Calculated properties

Ti at the coincidence interface of Rh(111) with N-terminated TiN(111) (most stable site, one solute atom per 1.00 nm², matched at 16:13 surface cells, rotated by 13.9°, TiN strained by -0.4% and -0.4%) was studied in r2SCAN (remark: an idealized interface, with no sites tried inside the TiN), where its minimum Ti-N distance from the solute equals 2.04 Å, its minimum Ti-Rh distance from the solute equals 2.59 Å, its Bader charge of the titanium solute equals 1.71 e and its Voronoi polyhedral volume of the Ti solute atom equals 12.2 Å³. Within r2SCAN, titanium segregated at the Cu(001)∥TiN(001) coincidence interface (most energetically favourable site, 1 impurity atom per 0.83 nm², cell matching 13:9, misorientation 33.7°, strain on TiN 1.5%/1.5%) (remark: an idealized interface, with no sites tried inside the TiN) is found to have a minimum Ti-N distance from the solute of 1.99 Å, a minimum Ti-Cu distance from the solute of 2.49 Å, a Bader charge of the titanium solute of 1.42 e, an atomic magnetic moment of the Ti solute, Hirshfeld partitioning of 0.00 μ_B and a Voronoi polyhedral volume of the Ti solute atom of 13.2 Å³. Within r2SCAN, interfacial Ti in the Rh(111)/Si3N4(0001) coincidence interface (beta polymorph of Si3N4) (most energetically favourable site, 1 impurity atom per 1.56 nm², cell matching 25:3, misorientation 30°, strain on Si3N4 2%/2%) (remark: an idealized interface, with no sites tried inside the Si3N4) is found to have a minimum Ti-N distance from the solute of 1.99 Å, a minimum Ti-Rh distance from the solute of 2.65 Å, a Bader charge of the titanium solute of 1.66 e and a Voronoi polyhedral volume of the Ti solute atom of 14.3 Å³. Within r2SCAN, Ti segregant at the N-terminated Ru(0001)/TiN(111) coincidence interface (most energetically favourable site, 1 impurity atom per 1.01 nm², cell matching 16:13, misorientation 13.9°, strain on TiN 0.3%/0.3%) (remark: an idealized interface, with no sites tried inside the TiN) is found to have a minimum Ti-N distance from the solute of 2.06 Å, a minimum Ti-Ru distance from the solute of 2.66 Å, a Bader charge of the titanium solute of 1.65 e and a Voronoi polyhedral volume of the Ti solute atom of 12.3 Å³.